DFT results

Task: estimate the r²SCAN result for IrInSn (space group F-43m) (remark: metallic, and in good metals electrons carry most of the heat).
Answer: bulk over shear modulus 3.36, longitudinal sound speed 4.00 km/s, transverse sound speed 1.84 km/s, mean sound speed 2.08 km/s, Debye temperature 223 K and minimum lattice thermal conductivity 0.56 W/(m K)

Task: estimate the r²SCAN result for Lu2O2(CO3) (space group Fmm2).
Answer: volume 11.6 Å³ per atom

Q: What does r²SCAN give for Ru2HfSi (space group P4/mmm)?
A: The quadrupole coupling size (Hf) is 518 MHz, the highest NQR line (Hf) is 111 MHz, the field gradient Vzz (Si) is 2.16 ×10²¹ V/m² and the field gradient's asymmetry (Si) is 0.00.

Task: estimate the r2SCAN+rVV10 shifted to the HSE06 gap result for TlCuTiTe3 (space group P21/m).
Answer: refractive index at long wavelengths 4.47, electronic permittivity 20.0, refractive index at 589 nm 4.27, birefringence at long wavelengths 1.473, birefringence at 589 nm 0.593 and onset of direct absorption at 1 per μm 0.55 eV

Q: What does r2SCAN+rVV10 give for La8Sb5Se (space group I-4)?
A: The states at the Fermi level per eV per atom of its element (La 5d) is 1.52, the states at the Fermi level per eV per atom of its element (La 4f) is 0.15, the states at the Fermi level per eV per atom of its element (Sb 5s) is 0.010, the states at the Fermi level per eV per atom of its element (Sb 5p) is 0.19 and the states at the Fermi level per eV per atom of its element (Se 4p) is 0.10.

Q: What does r²SCAN give for LaY3In2 (space group Pmc21)?
A: The electrons per atom (filled shells, La 5d) is 2.3, the band centre from the Fermi level (filled shells, La 5d) is -1.29 eV, the electrons per atom (filled shells, La 4f) is 0.1, the band centre from the Fermi level (filled shells, La 4f) is -0.74 eV, the electrons per atom (filled shells, Y 4d) is 1.9 and the band centre from the Fermi level (filled shells, Y 4d) is -1.39 eV.

Q: What does r2SCAN+U give for Zn3Mn9O16 (space group P-4m2)?
A: The mean Bader charge (Zn) is 1.35 e, the mean Bader charge (Mn) is 1.78 e and the mean Bader charge (O) is -1.25 e.

Task: estimate the r2SCAN shifted to the HSE06 gap result for CuSbOS (space group P4/nmm).
Answer: refractive index at 589 nm (across c) 4.33 and refractive index at 589 nm (along c) 4.31

Q: What does r2SCAN+rVV10 give for Tl2CdGeS4 (space group I-42m)?
A: The mean electron effective mass is 0.48 electron masses.

Q: What does r2SCAN shifted to the HSE06 gap give for TlReF6 (space group C2/m)?
A: The refractive index at 589 nm (at 4° from a) is 1.05, the refractive index at 589 nm (along b) is 1.41 and the refractive index at 589 nm (nearly perpendicular to the ab plane) is 1.67.

Task: estimate the r²SCAN result for AgPtAsO6 (space group P-31c).
Answer: mean Bader charge (Ag) 1.20 e, mean Bader charge (Pt) 1.80 e, mean Bader charge (As) 2.80 e and mean Bader charge (O) -0.97 e

Q: What does r²SCAN give for Na2YF6 (space group P-62m)?
A: The net magnetic moment is 0.11 μB per atom.

Task: estimate the r2SCAN+rVV10 result for Tl2CuI2Cl2 (space group I4/mmm).
Answer: net magnetic moment 0.14 μB per atom

Task: estimate the r2SCAN+rVV10 result for RbCuBr3 (space group I4/mmm).
Answer: calculated band gap 0.00 eV

Q: What does r²SCAN give for MgHfIrPt (space group I-4m2) (remark: metallic, and in good metals electrons carry most of the heat)?
A: The bulk over shear modulus is 2.22, the longitudinal sound speed is 4.50 km/s, the transverse sound speed is 2.39 km/s, the mean sound speed is 2.67 km/s, the Debye temperature is 313 K and the minimum lattice thermal conductivity is 0.80 W/(m K).

Task: estimate the r²SCAN result for Na2CuMnS4 (space group C2).
Answer: nearest neighbours (Mn–S) 2.15 Å, nearest neighbours (Cu–S) 2.25 Å and nearest neighbours (Na–S) 2.74 Å